First-principles data

compound, symmetry, system, functional, surface energy per unit area [J/m^2]
Cs6AuCd, Amm2, (010) surface, r2SCAN+rVV10, 0.11